Calculated properties

crystal & space group & method & bulk modulus [GPa] \\
\hline
Pt2InSn & Pmmn & r2SCAN meta-GGA & 138 \\
Fe3Pt7 & C2/m & r2SCAN meta-GGA & 234 \\
triclinic La11V4O26 (lanthanum vanadium oxide) & P-1, No. 2 & r2SCAN+U & 94 \\
tetragonal Ca8AuP5 (calcium gold phosphide) & I-4, No. 82 & r2SCAN meta-GGA & 49 \\
Ca2NiRh4Sb3 & P-4m2 & r2SCAN meta-GGA & 116 \\
monoclinic Ca5Si2N6 & C2/m, No. 12 & r2SCAN meta-GGA & 104 \\
tetragonal Rh3As2 (rhodium arsenide) & P-4m2, No. 115 & r2SCAN meta-GGA & 192 \\
FePd6Cu5 & Cmmm & r2SCAN meta-GGA & 175 \\
rhombohedral Ca3Lu4O9 (calcium lutetium oxide) & R3, No. 146 & r2SCAN meta-GGA & 134 \\
monoclinic BaLaMnTe4 (barium lanthanum manganese telluride) & P2_1/m, No. 11 & r2SCAN+rVV10 & 36 \\
tetragonal SrRuGe (strontium ruthenium germanide) & P4/nmm, No. 129 & r2SCAN+rVV10 & 53 \\
monoclinic intermetallic Ca2Sn2Bi3 & C2/m, No. 12 & r2SCAN+rVV10 & 38 \\
cubic Ba2PdNbO6 (barium palladium niobium oxide) & Fm-3m, No. 225 & r2SCAN meta-GGA & 156 \\
C14 CeOs2 & - & r2SCAN meta-GGA & 218 \\
cubic CuNiTe (copper nickel telluride) & F-43m, No. 216 & r2SCAN meta-GGA & 114 \\
hexagonal Sc4SnN3 (scandium tin nitride) & P6_3/mmc, No. 194 & r2SCAN meta-GGA & 151 \\